Simulation summary

Task: estimate the r2SCAN meta-GGA result for the Sb knock-on in antimony telluride (tetradymite, 140-atom cell, T = 0 K, lattice relaxed with r2SCAN+rVV10, knock-on atom with 6 Te neighbours, launched along [-1 0.39 0.61 0.14], 19° from pointing straight at a bonded neighbour, 1.0 Å miss distance from the Te atom 2.8 Å ahead, one MD trajectory, recoil energy 20.6 eV) (remark: not checked against measurements).
Answer: potential energy over the perfect crystal's (at the trajectory's highest frame) 14.88 eV

Q: What does r2SCAN molecular dynamics give for the Mo knock-on in molybdenum disulfide (2H phase, one run with a 42.8 eV PKA bonded to 6 S atoms, 150-atom cell at 0 K, r2SCAN+rVV10 lattice constants, PKA launched ~3° off [-1010] and 38° from the vector to a bonded neighbour, aimed 1.5 Å wide of the S atom 1.9 Å in front)?
A: The potential energy over the perfect crystal's (at 6.14 fs) is 4.44 eV, the potential energy over the perfect crystal's (at 10.11 fs) is 10.50 eV, the potential energy over the perfect crystal's (at 14.62 fs) is 15.00 eV, the potential energy over the perfect crystal's (at 19.99 fs) is 16.05 eV, the potential energy over the perfect crystal's (at 31.39 fs) is 19.42 eV and the potential energy over the perfect crystal's (at 45.82 fs) is 23.11 eV.

Task: estimate the r2SCAN molecular dynamics result for the O knock-on in IGZO (layered Ga/Zn-ordered structure (b < a < c), PKA bonded to 2 Ga and 2 Zn, 182-atom supercell at 0 K, recoil along [1 -0.3 -0.75], 42° from aiming at a bonded neighbour, passing 0.3 Å from the O atom 2.6 Å ahead, one trajectory after a 24.8 eV recoil) (remark: may be off, as a trajectory didn't conserve energy well; may depend on the k-points and the cell's size).
Answer: potential energy over the perfect crystal's (at 28.01 fs) 12.78 eV, potential energy over the perfect crystal's (at 42.02 fs) 13.16 eV, potential energy over the perfect crystal's (at 62.42 fs) 15.99 eV, potential energy over the perfect crystal's (at 93.19 fs) 15.92 eV, potential energy over the perfect crystal's (at 138.79 fs) 16.39 eV and potential energy over the perfect crystal's (at 209.22 fs) 13.47 eV

Q: What does RPBE on r2SCAN geometries give for a recoiling N atom in BN (hexagonal BN structure, bonded to 3 B, 192-atom cell at 0 K, at r2SCAN+rVV10's lattice, kicked along [0.76 -1 0.24 -0.22], 24° from pointing at a bonded neighbour, on a line that passes 0.6 Å from the B atom 1.3 Å ahead, one trajectory after a recoil of 32.6 eV) (remark: not checked against measurements)?
A: The potential energy over the perfect crystal's (at the trajectory's highest frame) is 21.91 eV.